DFT results

Crystal; Symmetry; Case; Method; Remark; E_form [eV]
WNbTe4; P-6m2; neutral W antisite on the Te site (next to 3 W), 24-atom supercell, elemental reference states; LDA; doubtful: it includes the strain energy of another functional's geometry; 4.34
Zn2SSe; P3m1; neutral Se vacancy (site 2 of 3), 36-atom cell, from the pure elements; PET-OMat-S (machine-learned potential); -; 3.35
MoW2Si6; Fmmm; neutral vacancy on the Si sublattice (next to 3 Mo, 5 Si and 2 W), 27-atom supercell, elemental reference states; PBEsol; -; 3.05
gamma-cuprous iodide; F-43m; neutral I self-interstitial, I-rich case, periodic cell with 32 atoms; PET-OMat-S+D3(BJ) (machine-learned potential); -; 1.52